Computed values

When the cleavage of the Ge–Ge bond in the Ge cluster model Ge(GeH3)F2-GeH3 by aqueous HF2⁻ (associative attack at 1 molar etchant, with 3 more water molecules included explicitly) is calculated with ωB97M-V/C-PCM//B3LYP-D4 (remark: this method missed its lab check; the change with temperature is unreliable; the vibrations don't confirm a saddle; B3LYP-D4 and ωB97M-V disagree, so the saddle may be misplaced; ωB97M-V's barriers for Ge and SiGe are far above those from measured etch rates), the log10 of the Eyring rate per bond in s⁻¹ (80 °C, 1 mol/L of etchant) is -6.6. We ran rev-vdW-DF2 on r2SCAN+rVV10 geometries on one Ar atom in a-Si4O5N2 (site of lowest insertion energy in one supercell, nearest atom of the unperturbed glass 3.21 Å from its center, tightest contact Ar–O 3.22 Å) (remark: not checked against measurements; a learned potential made the glass) and found that its solution energy (from the free gas, negative if bound) is -0.24 eV. We ran PBEsol + non-self-consistent spin-orbit coupling on rescaled r2SCAN geometries on a free-standing 1.04 nm diameter [110] nanowire of Au [Fm-3m] (14 atoms per repeat) and found that its density of states at the Fermi level is 0.430 states/(eV atom). When an O atom (bonded to 1 In, 1 Ga and 1 Zn; 2.59 Å from the defect) at an O vacancy (charge +2; the missing O was bonded to 1 Ga and 2 Zn; nearest metals Zn at 1.9 Å, Ga at 2.1 Å, Zn at 2.6 Å, Zn at 2.8 Å and Zn at 3.3 Å) in amorphous InGaZnO4 is calculated with DFT (r2SCAN) (remark: such values missed their lab check; a learned potential made the glass), the quadrupole coupling C_Q of ¹⁷O is 3.85 MHz and the field-gradient asymmetry η is 0.74. We ran ωB97M-V/SMD//B3LYP-D4 with 12 explicit outer waters on aqueous [CrF6]³⁻ (octahedral, quartet) and found that its total intrinsic atomic orbital charge on the outer waters is -0.70 e. We ran r2SCAN+rVV10 on a shorted MIM capacitor with a wurtzite AlN(0001) dielectric and Au(111) electrodes (8 cation layers thick, fcc Au strained to match the film, abrupt interfaces, single domain) (remark: this method missed its lab check; the electrode is strained by up to 6.6%; includes any change in the interface's bonding) and found that its change in the electron barrier on polarization switching (pointing away from the electrode minus toward it) is 1.10 eV, its change in the electron barrier on polarization switching (pointing away from the electrode minus toward it, scaled to a thick film) is 1.15 eV and its effective screening length is 0.038 Å. When a short-circuited metal-ferroelectric-metal capacitor with (001)-oriented Pca21 ZrO2 and WSi2(110) electrodes (8 cation planes thick, tetragonal WSi2 strained to fit the film, abrupt single-domain model, polarization counted from cubic fluorite) is calculated with PBEsol with a finer k-mesh on r2SCAN+rVV10 geometries (remark: the same calculation in r2SCAN+rVV10 missed its lab check; the electrode is strained by up to 7.2%; includes any change in the interface's bonding), the change in the electron barrier on polarization switching (pointing away from the electrode minus toward it) is -0.58 eV. We ran HSE06-D3(BJ) on r2SCAN+rVV10 geometries on a parallel bilayer of ZrS2 on H-MoTe2 midway between AbA BcA and AbA CaB stacking (sites lettered from the bottom, anions in capitals, strained to a common lattice) (remark: not checked against measurements) and found that its electrostatic potential step (vacuum above minus below) is -82.3 mV. We ran ωB97X-D3(BJ) on the gas-phase protolysis Pt(CH3)2(cod) + HCl → Pt(CH3)(cod)Cl + CH4 (cod: 1,5-cyclooctadiene) and found that its Pt-C distance (reacting bond in the first reactant) is 2.06 Å, its Pt-C Mayer bond order (reacting bond in the first reactant) is 0.93, its Hirshfeld charge on the Pt in the first reactant is 0.36 e, its H-Cl distance (reacting bond in the second reactant) is 1.28 Å and its H-Cl Mayer bond order (reacting bond in the second reactant) is 0.99. We ran DFT (r2SCAN) on the CsCl-type NiAl(110) / CsCl-type RuAl(110) junction (listed bottom to top, strain ≤ 2.1%, close-packed rows parallel) (remark: this method missed its lab check; an idealized interface; it has moments that may be an artifact) and found that its work of adhesion (between the lower NiAl and the upper RuAl) is 4.50 J/m². When an oxygen interstitial defect in hexagonal gallium mononitride (charge -1, spin 1/2, about Cs symmetry, nucleus: Ga with 4 N at 1.95 to 1.99 Å, 4.31 Å from the atom with the most spin, mean of 2 alike) is calculated with hybrid DFT (HSE06) (remark: this charge is never the stable one; the isotropic part lacks core polarization), the principal ⁶⁹Ga hyperfine value (smallest in size) is -7.46 MHz, the principal ⁶⁹Ga hyperfine value (middle in size) is -9.87 MHz and the principal ⁶⁹Ga hyperfine value (largest in size) is -9.92 MHz. When the reaction SiH2* → Si* + H2(g) (elimination from an adsorbed fragment; the group's H leaves with one of its own H atoms) bridging the two atoms of one dimer (Ge and Ge) on otherwise H-terminated Si(001)-(2×1) with a top layer of Ge (surface supercell of 2.36 nm²) is calculated with transition-state theory on ωB97M-V//r2SCAN+rVV10 with a CCSD(T) cluster correction (remark: not checked against measurements; a higher saddle may lie on the way), the log10 of the rate constant of crossing the barrier in s⁻¹ (400 °C) is -1.1, the log10 of the rate constant of crossing the barrier in s⁻¹ (600 °C) is 2.1, the log10 of the rate constant of crossing the barrier in s⁻¹ (800 °C) is 4.2 and the log10 of the rate constant of crossing the barrier in s⁻¹ (1000 °C) is 5.5. We ran PBE0-D4//rev-vdW-DF2 on solid Zr(C17H16)(Me)2 (C17H16 has SMILES CC(C)(c1ccc[cH-]1)c1cc[c-]2ccccc12) (molecular crystal, space group P-1, Z = 2 in the primitive cell) (remark: the same calculation in rev-vdW-DF2 missed its lab check on differences between like compounds) and found that its static sublimation energy (no vibrations) is 108.5 kJ/mol, its sublimation enthalpy at 298 K (estimated as the static energy minus 2RT) is 103.5 kJ/mol and its D4 dispersion part of the static sublimation energy is 114.4 kJ/mol. When a C atom (bonded to 3 H and Al; one of 2 alike) of intact adsorbed AlHMe2 on amorphous SiO2 with 4.1 OH per nm² (coverage 0.69 per nm²) is calculated with r2SCAN+rVV10 (remark: one small patch, and a learned potential made the glass; the surface is metastable, as it has a lower form; at best metastable, as a reacted form is lower), the bond length C-H is 1.09 Å, the bond length C-Al is 1.95 Å and the height above the adsorbate-free surface's top heavy atom is 2.8 Å. When the reaction Ru(tmm)(CO)3 → Ru(CO)3* + tmm* (Ru(tmm)(CO)3 = tricarbonyl(trimethylenemethane)ruthenium) at a full inhibitor layer of 2,2,6,6-tetramethyl-3,5-heptanedione (enol) (bound by Hthd → C11H19O2* + ½ H2; 1.3 per nm²) on bare Cu(111) (1.48 nm² cell) is calculated with rev-vdW-DF2//r2SCAN+rVV10 (remark: not checked against measurements; the inhibitors move aside, over an unknown barrier), the reaction energy (from the separated reactants to the adsorbed products) is -0.66 eV. When the isolated neutral Ti–Hg diatomic system (lowest-lying state found, measured from the free-atom dissociation limit) is calculated with scalar-relativistic MP2 (remark: not checked against measurements), the interaction energy (1 Å apart) is 171.0 eV, the interaction energy (1.1 Å apart) is 111.0 eV, the interaction energy (1.2 Å apart) is 73.24 eV, the interaction energy (1.3 Å apart) is 49.16 eV, the interaction energy (1.4 Å apart) is 33.65 eV and the interaction energy (1.5 Å apart) is 23.06 eV. When atomic Mo adsorbed on Mo/N-terminated β-Mo2N(001) is calculated with optB88-vdW//rev-vdW-DF2 (remark: the same calculation in rev-vdW-DF2 missed its lab check), the formation energy (against Mo(s)) is 1.96 eV. We ran r2SCAN+rVV10 on the band of the Ge-Si stretch of Si bonded to three C and Ge (mixed with the motion of the slab's own bonds; one mode per cell) at the reacting site after the step Ge-H* + SiMe3(NMe2) → Ge-SiMe3* + HNMe2 on H-saturated Ge(100)-2×1 (two H per dimer, one on each Ge) (simulation cell of 1.3 nm²) (remark: not checked against measurements; this method's intensities are noisy on Si and Ge, and weak ones by twofold or more; the product may have lower forms) and found that its infrared intensity (per cell, field normal to the surface) is 2.8 km/mol. When ruthenium replacing aluminum at a Σ5 (310)[001] symmetrical tilt boundary in CsCl-structured RuAl (1.18 solute atoms/nm²) is calculated with DFT (r2SCAN), the shortest Ru-Al distance is 2.39 Å, the shortest Ru-Ru distance is 2.63 Å, the Bader charge of the Ru solute is -0.90 e and the expansion normal to the boundary, relative to the clean one is 0.00 Å. We ran detailed balance with unit sticking on r2SCAN+rVV10//rev-vdW-DF2 on SiH3F adsorbed on the W (110) facet (remark: the same calculation in rev-vdW-DF2 missed its lab check on binding energies) and found that its log10 of the desorption rate constant in s⁻¹ (200 °C) is -17.6, its log10 of the desorption rate constant in s⁻¹ (300 °C) is -11.6 and its log10 of the desorption rate constant in s⁻¹ (400 °C) is -7.5. We ran ωB97M-V//r2SCAN+rVV10 on AlCl3 adsorbed on fluorinated monoclinic ZrO2(001), with 7.5 bridging F per nm² (coverage 0.93 per nm², intact) (remark: not checked against measurements; counts from the monomer, though the vapour can be largely dimers) and found that its adsorption energy (negative if bound) is -2.38 eV. We ran HSE06+rVV10 on r2SCAN+rVV10 geometries on single Ga atom on freestanding 1T-PtS2 monolayer with one S vacancy in the top S layer (remark: not checked against measurements; a lower state that displaces an atom of the sheet isn't counted) and found that its barrier to pass through the sheet from its deepest site is 1.85 eV. We ran r2SCAN+rVV10 on polar orthorhombic (Pca21) ZrO2 with Al on 6.25% of the cation sites and compensating vacancies on 1.56% of the O sites (epitaxially strained to the (111) plane of the polar phase at -1% biaxial strain, in its own lowest-energy orientation, single Zr30Al2O63 SQS) (remark: the best-oriented polar phase is strongly distorted) and found that its effective coordination number of Al is 4.9, its mean bond length of Al is 1.879 Å, its effective coordination number of Zr is 6.5, its mean bond length of Zr is 2.132 Å, its effective coordination number of O is 3.2 and its mean bond length of O is 2.111 Å. When hexagonal CaHg2 [P6/mmm] (r2SCAN-relaxed structure) is calculated with r2SCAN+SOC + Boltzmann transport with a constant mean free path (remark: the same calculation in r2SCAN missed its lab check), the ordinary weak-field Hall coefficient at 295 K (negative if electron-like) (field along a) is 0.687 ×10⁻¹⁰ m³/C, the ordinary weak-field Hall coefficient at 295 K (negative if electron-like) (field along c) is 9.13 ×10⁻¹⁰ m³/C and the ordinary weak-field Hall coefficient at 295 K (negative if electron-like) (averaged over directions) is 3.50 ×10⁻¹⁰ m³/C. We ran ωB97M-V/SMD//B3LYP-D4 with no outer waters on the formation of [TiF3(OH)(H2O)2] and H2O from [TiF2(OH)2(H2O)2] and HF in aqueous solution (remark: not checked against measurements, and ωB97M-V/SMD's mean absolute error on binding constants is 8.1 log units) and found that its log10 of the equilibrium constant at 25 °C is 8.7 and its standard Gibbs energy of reaction at 25 °C is -49.5 kJ/mol. When the decomposition of adsorbed SiCl2N(C(CH3)(NCH(CH3)2))(CH(CH3)2) to adsorbed SiClN(C(CH3)(NCH(CH3)2))(CH(CH3)2) and an adsorbed chlorine atom on the Ni/Si-terminated (111) surface of NiSi is calculated with harmonic transition-state theory on optB88-vdW//rev-vdW-DF2 (remark: the same calculation in rev-vdW-DF2 missed its lab check on barriers; the barrier may be too low, as DFT didn't follow the whole path), the log10 of the forward rate constant in s⁻¹ (200 °C) is 9.0, the log10 of the forward rate constant in s⁻¹ (300 °C) is 9.6 and the log10 of the forward rate constant in s⁻¹ (400 °C) is 10.0. We ran DFT (r2SCAN) on the vacancy-carbon pair (V_{O}–C_{O}) in monoclinic hafnium(IV) oxide (lowest-energy state along the hop path) (remark: not checked against measurements) and found that its lowest principal value of the elastic dipole (positive if it expands the crystal) (charge 0) is 3.3 eV, its middle principal value of the elastic dipole (positive if it expands the crystal) (charge 0) is 5.1 eV and its highest principal value of the elastic dipole (positive if it expands the crystal) (charge 0) is 8.8 eV. When Si–Si bond scission by OH⁻ in water for the silicon model cluster SiH2(OH)–SiH2F (associative attack at 1 molar etchant, with 3 more water molecules included explicitly) is calculated with DLPNO-CCSD(T)/CBS//B3LYP-D4 plus ωB97M-V/SMD solvation (remark: this method missed its lab check), the Gibbs energy of the reactant complex relative to the separated reactants (25 °C) is -14.9 kJ/mol, the Gibbs energy of the first transition state relative to the separated reactants (Si-O forms and H transfer, 25 °C) is 35.8 kJ/mol, the Gibbs energy of the first intermediate relative to the separated reactants (adduct, 25 °C) is -4.4 kJ/mol, the Gibbs energy of the second transition state relative to the separated reactants (Si-Si breaks, 25 °C) is 20.3 kJ/mol, the Gibbs energy of the second intermediate relative to the separated reactants (with the bond broken and a new group on the center, 25 °C) is -8.2 kJ/mol and the Gibbs energy of the third transition state relative to the separated reactants (H transfer, 25 °C) is -4.0 kJ/mol. We ran B2GP-PLYP-D3(BJ)//ωB97X-D3(BJ) on dissociative electron attachment to gas-phase TiF2(OH) yielding F⁻ and TiF(OH) (remark: not checked against measurements) and found that its thermochemical threshold energy at 0 K is 2.97 eV. When (dimethylamino)dimethyl(octyl)silane adsorbed on pristine Mo(110) (1.54 nm² surface unit cell, gas-phase pressure of 10 Pa) is calculated with transition-state theory on rev-vdW-DF2//r2SCAN+rVV10 (remark: this method missed its lab check on desorption; crowded by its periodic images), the log10 of the equilibrium fractional coverage by the intact molecule, ignoring reactions (250 °C) is 0.0. We ran CCSD(T)//ωB97X-D3(BJ) on the removal of CO from gaseous RuCl(CO) to leave RuCl (remark: not checked against measurements; a ground state's spin is unsure) and found that its bond dissociation energy at 0 K is 1.92 eV. We ran ωB97M-V//PBE0-D3(BJ) on the gas-phase reaction SiCl4 → SiCl3 + Cl and found that its bond dissociation enthalpy at 298 K is 462.3 kJ/mol, its Gibbs energy of reaction at 298 K and 1 bar is 417 kJ/mol, its Gibbs energy of reaction at 500 K and 1 bar is 385 kJ/mol and its Gibbs energy of reaction at 700 K and 1 bar is 354 kJ/mol.